Calculated properties

We ran transition-state theory on ωB97M-V//r2SCAN+rVV10 on HfCl4 adsorbed on a full inhibitor layer of (dimethylamino)trimethylsilane (bound by SiMe3(NMe2) + H* → SiC3H9* + C2H7N; 3.1 per nm²) on OH-covered m-HfO2(-111) (terminal hydroxyls: 2.3 nm⁻², bridging hydroxyls: 2.3 nm⁻²) (1.31 nm² cell, gas at 10 Pa) (remark: not checked against measurements; with estimated vibrations) and found that its base-10 logarithm of the equilibrium fractional coverage of the intact adsorbate at 250 °C, without reactions is -9.6. When the reaction RuCp2 → Ru(C5H5)* + C5H5* (RuCp2 = bis(cyclopentadienyl)ruthenium) on clean Ir(111) (1.02 nm² cell) is calculated with RPBE//r2SCAN+rVV10 (remark: not checked against measurements), the ΔE_rxn (separated reactants → adsorbed products) is -0.31 eV. We ran optB88-vdW//r2SCAN+rVV10 on the reaction C4H9S* → C4H9* + S* at a full inhibitor layer of butanethiol (bound by BuSH → C4H9S* + ½ H2; 6.1 per nm²) on clean W(110) (1.48 nm² cell) (remark: r2SCAN+rVV10 missed its lab check on layers' densities and losses; the products may lie far above their lowest places) and found that its heat of reaction at the DFT energy level (ΔE), to adsorbed products is -0.24 eV. We ran transition-state theory on rev-vdW-DF2//r2SCAN+rVV10 on the reaction [C4H9S]* + GaMe3 → Me* + [C4H9S]GaMe2 (GaMe3 = trimethylgallium) at a full inhibitor layer of butanethiol (bound by BuSH → C4H9S* + ½ H2; 5.6 per nm²), less one molecule per cell, on TiN (100), bare (1.78 nm² cell, gas at 10 Pa) (remark: not checked against measurements; from a constrained structure, not a true saddle; in the adsorbed product the ligand only bridges to the surface; the products lie above the transition state; the reference layer relaxed to a lower form; the top may be a constrained point on the way into the layer; with estimated vibrations) and found that its log10(k_−1/s⁻¹) for the reverse step at 250 °C is 10.2. We ran r2SCAN+rVV10 on tricarbonyl(trimethylenemethane)ruthenium adsorbed on a full inhibitor layer of aniline (bound by aniline → C6H6N* + ½ H2; 3.0 per nm²), less one molecule per cell, on clean Rh(111) (0.99 nm² cell) (remark: not checked against measurements; r2SCAN+rVV10's magnetism here may be an artefact) and found that its molecular adsorption energy (negative if bound) is -0.84 eV. We ran r2SCAN+rVV10 on the reaction Ru(tmm)(CO)3 → Ru(tmm)(CO)2* + CO* (Ru(tmm)(CO)3 = tricarbonyl(trimethylenemethane)ruthenium) at a full inhibitor layer of p-toluidine (bound by toluidine → C7H8N* + ½ H2; 4.0 per nm²) on bare Cu(111) (1.48 nm² cell) (remark: a surface atom is drawn up, over an unknown barrier; an unconfirmed saddle; the inhibitors move aside, over an unknown barrier) and found that its reacting Ru-C distance at the transition state is 2.54 Å, its reacting Ru-Cu distance at the transition state is 2.68 Å and its reacting C-Cu distance at the transition state is 2.12 Å. We ran rev-vdW-DF2//r2SCAN+rVV10 on the reaction Ru(chd)(CO)2* + H2 → Ru(chd)(CO)2(H2) (which leaves the surface) on non-crystalline Al2O3 (OH coverage 7.2 nm⁻²) carrying the Ru(chd)(CO)2* fragment of Ru(chd)(CO)3 → Ru(chd)(CO)2* + CO (1.11 nm² cell) (remark: not checked against measurements; one patch of a glass that a learned potential made; the slab has a lower form) and found that its ΔE_rxn (separated reactants → adsorbed products) is 0.09 eV, its ΔE, separated reactants → separated products is 0.76 eV and its product desorption energy is 0.67 eV. When MoO2Cl2 adsorbed on a full inhibitor layer of bis(dimethylamino)dimethylsilane (bound by SiMe2(NMe2)2 + H* → SiC4H12N* + C2H7N; 2.0 per nm²) on amorphous MoO3 with an OH density of 4.1 nm⁻², as a model of native Mo oxide (1.46 nm² cell) is calculated with optB88-vdW//r2SCAN+rVV10 (remark: not checked against measurements; one patch of a glass that a learned potential made), the molecular adsorption energy (negative if bound) is -0.75 eV. We ran transition-state theory on HSE06-D3(BJ)//r2SCAN+rVV10 on the reaction O-H* + MoO2Cl2 → O-MoO2Cl* + HCl at a full inhibitor layer of phenol (bound by phenol + OH* → C6H5O* + H2O; 4.1 per nm²), less one molecule per cell, on amorphous SiO2 surface bearing 4.1 OH groups per nm² (1.45 nm² cell, gas at 10 Pa) (remark: not checked against measurements; one patch of a glass that a learned potential made; the slab has a lower form; with estimated vibrations) and found that its lg(r_net / s⁻¹) per site, competing pathways excluded, T = 250 °C is -10.3, its lg(r_net / s⁻¹) per site, competing pathways excluded, T = 400 °C is -8.2 and its lg(r_net / s⁻¹) per site, competing pathways excluded, T = 550 °C is -6.9. We ran transition-state theory on rev-vdW-DF2//r2SCAN+rVV10 on the reaction C5H9O* + H2 → C5H10O + H* at a full inhibitor layer of pivalic acid (bound by tBuCOOH → C5H9O* + O* + ½ H2; 2.6 per nm²) on bare Mo(110) (1.54 nm² cell, gas at 10 Pa) (remark: r2SCAN+rVV10 missed its lab check on layers' densities and losses) and found that its Arrhenius activation energy for desorption of the gaseous product at 250 °C is 2.12 eV and its log10 of the rate coefficient for desorption of the gaseous product in s⁻¹ at 250 °C is -1.3. When the reaction Cl* + PH2(tBu) → H* + PH(tBu)Cl (PH2(tBu) = (tert-butyl)phosphine) on Si0.5Ge0.5(100)(2×1) at 1 ML Cl coverage (one Cl on each dimer atom) (1.22 nm² cell) is calculated with optB88-vdW//r2SCAN+rVV10 (remark: r2SCAN+rVV10 missed its lab check on barriers; a lower path may exist; one random arrangement of the alloy), the ΔE_TS (vs. separated reactants) is 1.52 eV. When MoO2Cl2 adsorbed on a full inhibitor layer of aniline (bound by aniline → C6H6N* + ½ H2; 3.3 per nm²) on clean Ru(10-10) (0.92 nm² cell) is calculated with transition-state theory on r2SCAN+rVV10 (remark: not checked against measurements; r2SCAN+rVV10's magnetism here may be an artefact; the inhibitors move aside, over an unknown barrier; with estimated vibrations), the molecular desorption activation energy from the local Arrhenius slope at 400 °C is 0.99 eV, the log₁₀ of the Arrhenius prefactor for desorption of the intact molecule, in s⁻¹, at 400 °C is 17.4, the log10 of the molecular desorption rate constant in s⁻¹ at 250 °C is 7.8, the log10 of the molecular desorption rate constant in s⁻¹ at 400 °C is 9.9 and the log10 of the molecular desorption rate constant in s⁻¹ at 550 °C is 11.3. When the reaction [C6H6N]* + Ru(tmm)(CO)3 → [C6H6N]Ru(tmm)(CO)2* + CO (Ru(tmm)(CO)3 = tricarbonyl(trimethylenemethane)ruthenium) at a full inhibitor layer of aniline (bound by aniline → C6H6N* + H*; 3.6 per nm²) on clean (111) face of CoSi2 exposing a Si-Co-Si triple layer (1.10 nm² cell) is calculated with r2SCAN+rVV10 (remark: not checked against measurements; from a constrained structure, not a true saddle), the ΔE_TS (vs. separated reactants) is 4.76 eV and the E_TS − E_IS, with the adsorbed state as initial state (IS) is 5.39 eV. When the reaction O-H* + Ru(EtCp)2 → O-Ru(EtCp)* + EtCpH (Ru(EtCp)2 = bis(ethylcyclopentadienyl)ruthenium) at a full inhibitor layer of aniline (bound by aniline + OH* → C6H6N* + H2O; 4.9 per nm²) on hydroxylated (0001) surface of wurtzite ZnO with 5.6 bridging OH groups per nm² (1.44 nm² cell, gas at 10 Pa) is calculated with transition-state theory on rev-vdW-DF2//r2SCAN+rVV10 (remark: not checked against measurements; from a constrained structure, not a true saddle; the polar slab has an unscreened field; with estimated vibrations), the log10 of the forward rate constant from the adsorbed state (s⁻¹) at 250 °C is -78.3. When the reaction RuCp2 → C10H9Ru* + H* (by C-H scission; RuCp2 = bis(cyclopentadienyl)ruthenium) on non-crystalline RuO2 skin on Ru(0001) carrying 3.8 OH groups per nm² (native oxide of ruthenium, modelled) (1.57 nm² cell, gas at 10 Pa) is calculated with transition-state theory on rev-vdW-DF2//r2SCAN+rVV10 (remark: this method missed its lab check on sticking probabilities; a higher saddle may lie on the way; a lower path may exist; its electronic state is in doubt; one patch of a glass that a learned potential made; the product can fall back, so it assumes a further step that takes 1 s; with estimated vibrations), the lg(r_net / s⁻¹) per site, competing pathways excluded, T = 150 °C is -13.0, the lg(r_net / s⁻¹) per site, competing pathways excluded, T = 250 °C is -13.0, the lg(r_net / s⁻¹) per site, competing pathways excluded, T = 350 °C is -13.2 and the lg(r_net / s⁻¹) per site, competing pathways excluded, T = 450 °C is -13.3. We ran HSE06-D3(BJ)//r2SCAN+rVV10 on the reaction Si-H* + MoCl5 → Si-Cl* + MoHCl4 on Si(110), with one H on each top Si atom (1.25 nm² cell) (remark: r2SCAN+rVV10 missed its lab check on barriers; its electronic state is in doubt) and found that its E_TS − E_IS, with the adsorbed state as initial state (IS) is 0.84 eV.